With r2SCAN+rVV10, we obtain for TiBr4 adsorbate on non-crystalline SiO2 with an areal density of 4.1 OH groups per nm² (adsorbed without dissociation, 0.69/nm²) (remark: one small patch, and a learned potential made the glass; the surface is metastable, as it has a lower form) an E_def(surface) of 0.04 eV, an E(adsorbate in adsorbed geometry) − E(relaxed free adsorbate) of 0.01 eV, an interaction energy between the distorted adsorbate and distorted surface of -0.76 eV, a nonlocal correlation contribution to the adsorption energy (dispersion) of -0.48 eV, a change in vibrational zero-point energy (ZPE) due to adsorption of 0.01 eV and a harmonic wavenumber of the highest-frequency adsorbate mode of 406 cm⁻¹.
With r2SCAN+rVV10, we obtain for Ta(NMe2)5 adsorbed on fluorinated monoclinic HfO2(-111), with 18.3 F per nm² (coverage 0.76 per nm², intact) (remark: the surface is metastable, as it has a lower form; a bond of the surface opens) an E_def(surface) of 2.76 eV, an E(adsorbate in adsorbed geometry) − E(relaxed free adsorbate) of 1.79 eV, an interaction energy between the distorted adsorbate and distorted surface of -6.44 eV and a nonlocal correlation contribution to the adsorption energy (dispersion) of -0.48 eV.
Calculations on 1,2,4-triazole adsorbed on β-Si3N4(0001) with 6.0 F and 6.0 NH per nm² (adsorbed without dissociation, 0.67/nm²) with r2SCAN+rVV10 yield an E_def(surface) of 0.05 eV, an E(adsorbate in adsorbed geometry) − E(relaxed free adsorbate) of 0.01 eV, an interaction energy between the distorted adsorbate and distorted surface of -0.63 eV and a nonlocal correlation contribution to the adsorption energy (dispersion) of -0.24 eV.
With r2SCAN+rVV10, we obtain for the CO2 adsorption complex on clean Pt(111) (adsorbed without dissociation, 0.94/nm²) an E_def(surface) of 0.00 eV, an E(adsorbate in adsorbed geometry) − E(relaxed free adsorbate) of 0.00 eV, an interaction energy between the distorted adsorbate and distorted surface of -0.27 eV, a nonlocal correlation contribution to the adsorption energy (dispersion) of -0.17 eV, a change in vibrational zero-point energy (ZPE) due to adsorption of 0.01 eV and a harmonic wavenumber of the highest-frequency adsorbate mode of 2384 cm⁻¹.
With r2SCAN+rVV10, we obtain for Ti(NMe2)4 adsorbed on bare β-Ga2O3(010) (adsorbed without dissociation, 0.73/nm²) (remark: partly dissociated, with a bond stretched by over 18%; the surface is metastable, as it has a lower form; a bond of the surface opens) an E_def(surface) of 2.16 eV, an E(adsorbate in adsorbed geometry) − E(relaxed free adsorbate) of 3.61 eV, an interaction energy between the distorted adsorbate and distorted surface of -10.68 eV and a nonlocal correlation contribution to the adsorption energy (dispersion) of -0.96 eV.
Calculations on phenol adsorbed on bare α-Al2O3(0001) (adsorbed without dissociation, 0.73/nm²) with r2SCAN+rVV10 yield an E_def(surface) of 0.46 eV, an E(adsorbate in adsorbed geometry) − E(relaxed free adsorbate) of 0.11 eV, an interaction energy between the distorted adsorbate and distorted surface of -2.36 eV and a nonlocal correlation contribution to the adsorption energy (dispersion) of -0.48 eV.
Calculations on O2 on (2×1) Si0.5Ge0.5(100) with the dimer dangling bonds saturated by chlorine, one Cl per dimer atom (adsorbed without dissociation, 0.82/nm²) with r2SCAN+rVV10 (remark: one random arrangement of the alloy; at best metastable, as a reacted form is lower in r2SCAN+rVV10; a bond of the surface opens) yield an E_def(surface) of 3.34 eV, an E(adsorbate in adsorbed geometry) − E(relaxed free adsorbate) of 1.89 eV, an interaction energy between the distorted adsorbate and distorted surface of -6.00 eV, a nonlocal correlation contribution to the adsorption energy (dispersion) of -0.24 eV, a change in vibrational zero-point energy (ZPE) due to adsorption of 0.06 eV and a harmonic wavenumber of the highest-frequency adsorbate mode of 812 cm⁻¹.
With r2SCAN+rVV10, we obtain for pyrrole adsorbed on Si(100)-(2×1), with one OH and one H on each dimer, and every OH on the same side of the row (coverage 0.85 per nm², intact) an E_def(surface) of 0.12 eV, an E(adsorbate in adsorbed geometry) − E(relaxed free adsorbate) of 0.01 eV, an interaction energy between the distorted adsorbate and distorted surface of -0.75 eV and a nonlocal correlation contribution to the adsorption energy (dispersion) of -0.20 eV.
Calculations on (3-aminopropyl)triethoxysilane adsorbed on Mo(110), with half a layer of O in threefold hollows (2×1) (coverage 0.55 per nm², intact) with r2SCAN+rVV10 yield an E_def(surface) of 0.23 eV, an E(adsorbate in adsorbed geometry) − E(relaxed free adsorbate) of 0.20 eV, an interaction energy between the distorted adsorbate and distorted surface of -2.67 eV and a nonlocal correlation contribution to the adsorption energy (dispersion) of -0.86 eV.
Calculations on TiCl4 adsorbed on GaN(10-10) with one OH on each top Ga and one H on each top N (adsorbed without dissociation, 1.01/nm²) with r2SCAN+rVV10 yield an E_def(surface) of 0.70 eV, an E(adsorbate in adsorbed geometry) − E(relaxed free adsorbate) of 1.53 eV, an interaction energy between the distorted adsorbate and distorted surface of -4.03 eV, a nonlocal correlation contribution to the adsorption energy (dispersion) of -0.50 eV, a change in vibrational zero-point energy (ZPE) due to adsorption of 0.02 eV and a harmonic wavenumber of the highest-frequency adsorbate mode of 422 cm⁻¹.
Calculations on H2Se on the bare p(2×2)-reconstructed Ge(100) surface with buckled dimers (adsorbed without dissociation, 0.78/nm²) with r2SCAN+rVV10 (remark: at best metastable, as a reacted form is lower in r2SCAN+rVV10) yield an E_def(surface) of 0.11 eV, an E(adsorbate in adsorbed geometry) − E(relaxed free adsorbate) of 0.01 eV, an interaction energy between the distorted adsorbate and distorted surface of -0.99 eV, a nonlocal correlation contribution to the adsorption energy (dispersion) of -0.17 eV, a change in vibrational zero-point energy (ZPE) due to adsorption of 0.06 eV and a harmonic wavenumber of the highest-frequency adsorbate mode of 2243 cm⁻¹.
Calculations on O2 adsorbed on bare Cu(111) (coverage 1.14 per nm², intact) with r2SCAN+rVV10 yield an E_def(surface) of 0.32 eV, an E(adsorbate in adsorbed geometry) − E(relaxed free adsorbate) of 1.84 eV, an interaction energy between the distorted adsorbate and distorted surface of -3.22 eV, a nonlocal correlation contribution to the adsorption energy (dispersion) of -0.18 eV, a change in vibrational zero-point energy (ZPE) due to adsorption of 0.03 eV and a harmonic wavenumber of the highest-frequency adsorbate mode of 670 cm⁻¹.
Calculations on HfCl4 adsorbed on fluorinated anatase TiO2(001), with 4.7 terminal F per nm² (adsorbed without dissociation, 0.78/nm²) with r2SCAN+rVV10 (remark: the real surface's reconstruction is left out) yield an E_def(surface) of 3.88 eV, an E(adsorbate in adsorbed geometry) − E(relaxed free adsorbate) of 5.27 eV, an interaction energy between the distorted adsorbate and distorted surface of -11.30 eV, a nonlocal correlation contribution to the adsorption energy (dispersion) of -0.87 eV, a change in vibrational zero-point energy (ZPE) due to adsorption of 0.05 eV and a harmonic wavenumber of the highest-frequency adsorbate mode of 356 cm⁻¹.
Calculations on H2S(ads) on surface-fluorinated wurtzite-structure ZnO(10-10) with 11.9 F per 100 Å² (adsorbed without dissociation, 0.75/nm²) with r2SCAN+rVV10 (remark: the surface is metastable, as it has a lower form; a bond of the surface opens) yield an E_def(surface) of 0.86 eV, an E(adsorbate in adsorbed geometry) − E(relaxed free adsorbate) of 0.01 eV, an interaction energy between the distorted adsorbate and distorted surface of -1.72 eV, a nonlocal correlation contribution to the adsorption energy (dispersion) of -0.11 eV, a change in vibrational zero-point energy (ZPE) due to adsorption of 0.09 eV and a harmonic wavenumber of the highest-frequency adsorbate mode of 2530 cm⁻¹.
With r2SCAN+rVV10, we obtain for MeSH adsorbed on W(110), with half a layer of O in threefold hollows (2×1) (adsorbed without dissociation, 0.88/nm²) (remark: at best metastable, as a reacted form is lower in r2SCAN+rVV10) an E_def(surface) of 0.21 eV, an E(adsorbate in adsorbed geometry) − E(relaxed free adsorbate) of 0.05 eV, an interaction energy between the distorted adsorbate and distorted surface of -1.42 eV, a nonlocal correlation contribution to the adsorption energy (dispersion) of -0.37 eV, a change in vibrational zero-point energy (ZPE) due to adsorption of 0.05 eV and a harmonic wavenumber of the highest-frequency adsorbate mode of 3147 cm⁻¹.
With r2SCAN+rVV10, we obtain for Mo(NtBu)2(NMe2)2 adsorbed on bare TiN(100) (adsorbed without dissociation, 0.56/nm²) an E_def(surface) of 2.56 eV, an E(adsorbate in adsorbed geometry) − E(relaxed free adsorbate) of 6.91 eV, an interaction energy between the distorted adsorbate and distorted surface of -13.84 eV and a nonlocal correlation contribution to the adsorption energy (dispersion) of -1.59 eV.
Calculations on atomic Cl adsorbed on bare Ru(10-10) (coverage 1.09 per nm²) with r2SCAN+rVV10 yield an E_def(surface) of 0.07 eV, an interaction energy between the distorted adsorbate and distorted surface of -4.24 eV, a nonlocal correlation contribution to the adsorption energy (dispersion) of -0.17 eV, a change in vibrational zero-point energy (ZPE) due to adsorption of 0.03 eV and a harmonic wavenumber of the highest-frequency adsorbate mode of 297 cm⁻¹.
Calculations on EtI adsorbed on Co(0001), with a full layer of H in fcc hollows (adsorbed without dissociation, 1.19/nm²) with r2SCAN+rVV10 yield an E_def(surface) of 0.00 eV, an E(adsorbate in adsorbed geometry) − E(relaxed free adsorbate) of 0.00 eV, an interaction energy between the distorted adsorbate and distorted surface of -0.41 eV and a nonlocal correlation contribution to the adsorption energy (dispersion) of -0.30 eV.
With r2SCAN+rVV10, we obtain for a freestanding MoS2 monolayer with adsorbed ClF3 (adsorbed without dissociation, 0.72/nm²) an E_def(surface) of 0.01 eV, an E(adsorbate in adsorbed geometry) − E(relaxed free adsorbate) of 0.03 eV, an interaction energy between the distorted adsorbate and distorted surface of -0.42 eV, a nonlocal correlation contribution to the adsorption energy (dispersion) of -0.19 eV, a change in vibrational zero-point energy (ZPE) due to adsorption of 0.01 eV and a harmonic wavenumber of the highest-frequency adsorbate mode of 644 cm⁻¹.
With r2SCAN+rVV10, we obtain for SiMe2Cl2 adsorbed on bare Ir(111) (adsorbed without dissociation, 0.98/nm²) (remark: at best metastable, as a reacted form is lower in r2SCAN+rVV10) an E_def(surface) of 0.04 eV, an E(adsorbate in adsorbed geometry) − E(relaxed free adsorbate) of 0.06 eV, an interaction energy between the distorted adsorbate and distorted surface of -0.80 eV and a nonlocal correlation contribution to the adsorption energy (dispersion) of -0.50 eV.
Calculations on NH3 on the hydroxylated (001) facet of monoclinic-phase ZrO2 bearing 7.5 bridging OH nm⁻² (adsorbed without dissociation, 0.93/nm²) with r2SCAN+rVV10 yield an E_def(surface) of 0.34 eV, an E(adsorbate in adsorbed geometry) − E(relaxed free adsorbate) of 0.01 eV, an interaction energy between the distorted adsorbate and distorted surface of -1.46 eV, a nonlocal correlation contribution to the adsorption energy (dispersion) of -0.18 eV, a change in vibrational zero-point energy (ZPE) due to adsorption of 0.13 eV and a harmonic wavenumber of the highest-frequency adsorbate mode of 3566 cm⁻¹.
With r2SCAN+rVV10, we obtain for NH3 adsorption on fluorinated bixbyite In2O3(111), bridging F coverage 3.4 nm⁻² (adsorbed without dissociation, 0.56/nm²) an E_def(surface) of 0.19 eV, an E(adsorbate in adsorbed geometry) − E(relaxed free adsorbate) of 0.02 eV, an interaction energy between the distorted adsorbate and distorted surface of -1.55 eV, a nonlocal correlation contribution to the adsorption energy (dispersion) of -0.14 eV, a change in vibrational zero-point energy (ZPE) due to adsorption of 0.12 eV and a harmonic wavenumber of the highest-frequency adsorbate mode of 3586 cm⁻¹.
With r2SCAN+rVV10, we obtain for clean c-TaN(100) substrate, distorted, after H2O2 adsorption (adsorbed without dissociation, 0.65/nm²) (remark: the thin slab distorts; the surface is metastable, as it has a lower form; at best metastable, as a reacted form is lower in r2SCAN+rVV10) an E_def(surface) of 0.08 eV, an E(adsorbate in adsorbed geometry) − E(relaxed free adsorbate) of 0.04 eV, an interaction energy between the distorted adsorbate and distorted surface of -1.34 eV, a nonlocal correlation contribution to the adsorption energy (dispersion) of -0.19 eV, a change in vibrational zero-point energy (ZPE) due to adsorption of 0.05 eV and a harmonic wavenumber of the highest-frequency adsorbate mode of 3623 cm⁻¹.
With r2SCAN+rVV10, we obtain for ZrCl4 adsorbed on 4H-SiC(0001) with monolayer H termination of the top Si atoms (adsorbed without dissociation, 1.02/nm²) an E_def(surface) of 0.00 eV, an E(adsorbate in adsorbed geometry) − E(relaxed free adsorbate) of 0.00 eV, an interaction energy between the distorted adsorbate and distorted surface of -0.32 eV, a nonlocal correlation contribution to the adsorption energy (dispersion) of -0.27 eV, a change in vibrational zero-point energy (ZPE) due to adsorption of 0.01 eV and a harmonic wavenumber of the highest-frequency adsorbate mode of 426 cm⁻¹.